Task: estimate the DFT-PBEsol result for a 5-atom Re cluster on bare β-Mo$_2$N(001) (minimum-energy surface-parallel geometry).
Answer: minimum Re-Re interatomic distance in the cluster 2.39 Å, shortest bond length to surface N 1.97 Å, cluster net charge from Bader analysis -0.68 e, net Hirshfeld spin moment of the cluster 0.0 Bohr magnetons and cluster adhesion energy referenced to the unrelaxed gas-phase cluster in its supported shape (positive means bound) 18.30 eV

Task: estimate the r²SCAN+rVV10 result for Re_6 cluster supported on a MoS$_2$ monolayer (minimum-energy surface-parallel geometry).
Answer: minimum Re-Re interatomic distance in the cluster 2.27 Å, shortest bond length to surface S 2.25 Å, cluster net charge from Bader analysis 1.42 e, net Hirshfeld spin moment of the cluster 2.4 Bohr magnetons and cluster adhesion energy referenced to the unrelaxed gas-phase cluster in its supported shape (positive means bound) 6.19 eV

Task: estimate the r²SCAN+rVV10 result for a cluster of 6 Re atoms on pristine, unpassivated wurtzite ZnO(10-10) (minimum-energy piled-up or vertical arrangement).
Answer: minimum Re-Re interatomic distance in the cluster 2.26 Å, shortest bond length to surface O 2.01 Å, cluster net charge from Bader analysis 1.34 e, net Hirshfeld spin moment of the cluster 2.0 Bohr magnetons and cluster adhesion energy referenced to the unrelaxed gas-phase cluster in its supported shape (positive means bound) 9.13 eV

Q: What does r²SCAN+rVV10 give for a 5-atom Re cluster on hydroxylated α-Al2O3(0001), with 15.3 bridging OH per nm² (lowest heaped or upright form)?
A: The minimum Re-Re interatomic distance in the cluster is 2.23 Å, the shortest bond length to surface O is 2.20 Å, the cluster net charge from Bader analysis is 0.07 e, the net Hirshfeld spin moment of the cluster is 2.9 Bohr magnetons and the cluster adhesion energy referenced to the unrelaxed gas-phase cluster in its supported shape (positive means bound) is 3.92 eV.

Task: estimate the r²SCAN+rVV10 result for a 2-atom Re cluster on Al(111) (lowest flat-lying form).
Answer: minimum Re-Re interatomic distance in the cluster 2.35 Å, shortest bond length to surface Al 2.43 Å, net Hirshfeld spin moment of the cluster 1.8 Bohr magnetons and cluster adhesion energy referenced to the unrelaxed gas-phase cluster in its supported shape (positive means bound) 7.72 eV